Computed values

r2SCAN+rVV10//rev-vdW-DF2 gives the reaction MoOF4(g) + 5/3 CH3CH(CH3)OH(g) → Mo(s) + 3/2 CH3C(CH3)O(g) + 1/2 CO2(g) + 1/6 H2O(g) + 4 HF(g) (remark: this method missed its lab check, putting depositions too far uphill) a ZPE-uncorrected reaction energy (electronic energies only) of 3.30 eV, a Gibbs reaction energy at 200 °C, all gases at 1 bar each of 0.67 eV, a Gibbs reaction energy at 300 °C, all gases at 1 bar each of 0.17 eV and a Gibbs reaction energy at 400 °C, all gases at 1 bar each of -0.33 eV.